Q: What does hybrid DFT (HSE06) give for a (110) slab of Ni₄Cu intermetallic in I4/m, #87 (3.9 Å film) (remark: doubtful: the cells may be in different spin or electronic states, so their differences needn't come from the stated change)?
A: The magnetization M is 0.78 Bohr magnetons per atom.

Q: What does LAK give for a sheet of Pb2Bi2S5 in P-3m1 (2 layers)?
A: The ionization potential is 6.34 eV.

Task: estimate the DFT (LDA) result for WC-type NbN.
Answer: density of states within about 0.4 eV of the Fermi energy 0.164 states/eV per atom

Task: estimate the PBEsol+DMFT result for TiMn₄Sn intermetallic in F4̄3m, #216.
Answer: largest long-lived d-shell local moment in the paramagnetic state 0.867 μ_B and maximum instantaneous local moment of a d shell 2.171 μ_B